Computed values

Task: estimate the PBE0-D3(BJ)//ωB97X-D3(BJ) result for the gas-phase dissociation Nb(SiMe3)F4 → Nb(SiMe3)F3 + F (remark: not checked against measurements).
Answer: D_0 5.24 eV

Q: What does CCSD(T)//ωB97X-D3(BJ) give for the gas-phase dissociation ScPhCl2 → ScPhCl + Cl (remark: not checked against measurements)?
A: The D_0 is 5.37 eV.

Q: What does r²SCAN-D4//ωB97X-D3(BJ) give for the gas-phase dissociation IrCp(CO)(thf) → IrCp(thf) + CO (thf: tetrahydrofuran) (remark: not checked against measurements; a ground state's spin is unsure)?
A: The D_0 is 3.14 eV.

Task: estimate the r²SCAN-D4//ωB97X-D3(BJ) result for the gas-phase dissociation AlMe2(NC4H8) → AlMe(NC4H8) + CH3 (ligand: pyrrolidino) (remark: not checked against measurements).
Answer: D_0 3.28 eV

Q: What does B2GP-PLYP-D3(BJ)//ωB97X-D3(BJ) give for the gas-phase dissociation LaH(OiPr)2 → LaH(OiPr) + OiPr (remark: not checked against measurements)?
A: The D_0 is 4.89 eV.

Task: estimate the CCSD(T)//ωB97X-D3(BJ) result for the dissociation of gaseous TiCl4(OH2) into TiCl4 and H2O (remark: not checked against measurements; some of this molecule's thresholds have a large triples correction).
Answer: D_0 0.30 eV

Q: What does B2GP-PLYP-D3(BJ)//ωB97X-D3(BJ) give for the dissociation of gaseous Cr(CO)4(N2) into Cr(CO)4 and N2 (remark: not checked against measurements)?
A: The D_0 is 1.05 eV.

Task: estimate the PBE0-D3(BJ)//ωB97X-D3(BJ) result for the gas-phase dissociation Hf(SiCl3)(NMe2)3 → Hf(NMe2)3 + SiCl3 (remark: not checked against measurements).
Answer: D_0 3.49 eV

Task: estimate the r²SCAN-D4//ωB97X-D3(BJ) result for the gas-phase dissociation P(NH2)(NHtBu)2 → P(NHtBu)2 + NH2 (remark: not checked against measurements).
Answer: D_0 3.15 eV

Task: estimate the r²SCAN-D4//ωB97X-D3(BJ) result for the gas-phase dissociation MnEt(CO)5 → Mn(CO)5 + C2H5 (remark: not checked against measurements).
Answer: D_0 1.57 eV

Task: estimate the PBE0-D3(BJ)//ωB97X-D3(BJ) result for the gas-phase dissociation SeMe(NEt2) → Se(NEt2) + CH3 (remark: not checked against measurements).
Answer: D_0 2.14 eV

Q: What does CCSD(T)//ωB97X-D3(BJ) give for the gas-phase dissociation Rh(NH2)(chd) → Rh(chd) + NH2 (chd: 1,3-cyclohexadiene) (remark: not checked against measurements; some of this molecule's thresholds have a large triples correction)?
A: The D_0 is 3.75 eV.

Q: What does CCSD(T)//ωB97X-D3(BJ) give for the gas-phase dissociation Mg(SiMe3)Cl → Mg(SiMe3) + Cl (remark: not checked against measurements)?
A: The D_0 is 4.91 eV.

Q: What does ωB97M-V//ωB97X-D3(BJ) give for the gas-phase dissociation SeCl(NiPr2) → Se(NiPr2) + Cl (remark: not checked against measurements)?
A: The D_0 is 2.51 eV.

Task: estimate the ωB97M-V//ωB97X-D3(BJ) result for the gas-phase dissociation NbF4(OiPr) → NbF3(OiPr) + F (remark: not checked against measurements).
Answer: D_0 5.35 eV

Task: estimate the B2GP-PLYP-D3(BJ)//ωB97X-D3(BJ) result for the gas-phase dissociation Co(CO)(NO)(PMe3) → Co(CO)(NO) + PMe3 (remark: not checked against measurements).
Answer: D_0 1.78 eV

Task: estimate the ωB97M-V//ωB97X-D3(BJ) result for the gas-phase dissociation MgCp(NEt2) → MgCp + NEt2 (remark: not checked against measurements).
Answer: D_0 3.10 eV

Q: What does PBE0-D3(BJ)//ωB97X-D3(BJ) give for the gas-phase dissociation Nb(O)HEt2 → Nb(O)Et2 + H (remark: not checked against measurements)?
A: The D_0 is 2.91 eV.

Q: What does r²SCAN-D4//ωB97X-D3(BJ) give for the gas-phase dissociation Y(iPr)Cl2 → Y(iPr)Cl + Cl (remark: not checked against measurements)?
A: The D_0 is 5.37 eV.

Q: What does ωB97M-V//ωB97X-D3(BJ) give for the gas-phase dissociation Pt(OH)(dmap) → Pt(OH) + dmap (dmap: 1-dimethylamino-2-propoxo) (remark: not checked against measurements)?
A: The D_0 is 4.06 eV.

Task: estimate the CCSD(T)//ωB97X-D3(BJ) result for the gas-phase dissociation SnH3(NEt2) → SnH3 + NEt2 (remark: not checked against measurements).
Answer: D_0 2.62 eV

Q: What does PBE0-D3(BJ)//ωB97X-D3(BJ) give for the gas-phase dissociation Hf(OMe)4(NMe3) → Hf(OMe)3(NMe3) + OCH3 (remark: not checked against measurements)?
A: The D_0 is 4.91 eV.

Task: estimate the CCSD(T)//ωB97X-D3(BJ) result for the gas-phase dissociation TiCl4(NCMe) → TiCl3(NCMe) + Cl (NCMe: acetonitrile) (remark: not checked against measurements; some of this molecule's thresholds have a large triples correction).
Answer: D_0 3.23 eV

Q: What does CCSD(T)//ωB97X-D3(BJ) give for the gas-phase dissociation SnCl4(PH3) → SnCl4 + PH3 (remark: not checked against measurements)?
A: The D_0 is 0.04 eV.

Task: estimate the CCSD(T)//ωB97X-D3(BJ) result for the gas-phase dissociation CuCl(C2Me2) → Cu(C2Me2) + Cl (C2Me2: 2-butyne) (remark: not checked against measurements).
Answer: D_0 5.16 eV

Task: estimate the PBE0-D3(BJ)//ωB97X-D3(BJ) result for the gas-phase dissociation Pd(OH)(Me-amd) → Pd(Me-amd) + OH (Me-amd: N,N'-dimethylacetamidinato) (remark: not checked against measurements).
Answer: D_0 2.91 eV

Q: What does PBE0-D3(BJ)//ωB97X-D3(BJ) give for the gas-phase dissociation ScCl3(PMe3) → ScCl2(PMe3) + Cl (remark: not checked against measurements)?
A: The D_0 is 5.38 eV.

Q: What does r²SCAN-D4//ωB97X-D3(BJ) give for the gas-phase dissociation Y(NH2)(OEt)2 → Y(OEt)2 + NH2 (remark: not checked against measurements)?
A: The D_0 is 3.81 eV.

Task: estimate the PBE0-D3(BJ)//ωB97X-D3(BJ) result for the dissociation of gaseous Mn(SiH3)(CO)5 into Mn(SiH3)(CO)4 and CO (remark: not checked against measurements).
Answer: D_0 1.96 eV

Task: estimate the CCSD(T)//ωB97X-D3(BJ) result for the gas-phase dissociation HNsBu2 → CH3CH2CH(CH3)NH + CH3CHCH2CH3 (parent molecule: di-sec-butylamine) (remark: not checked against measurements).
Answer: D_0 3.48 eV

Q: What does B2GP-PLYP-D3(BJ)//ωB97X-D3(BJ) give for the gas-phase dissociation La(allyl)3 → La(allyl)2 + allyl (remark: not checked against measurements)?
A: The D_0 is 3.12 eV.

Task: estimate the ωB97M-V//ωB97X-D3(BJ) result for the gas-phase dissociation SbH2(OSiMe3) → SbH2 + OSiMe3 (remark: not checked against measurements).
Answer: D_0 3.37 eV